First-principles data

| compound | symmetry | system | functional | remark | E_bind (> 0 attractive, < 0 repulsive) [eV] |
|---|---|---|---|---|---|
| ruthenium | P6_3/mmc, hexagonal | Cu_Ru-O_i pair, supercell of 96 sites, d_pair = 1.86 Å, no host neighbors in common, CN(O–Ru) = 3 | PBEsol on rescaled r²SCAN geometries | not checked against measurements; the interaction reaches far, so further shells and periodic images may matter | 0.204 |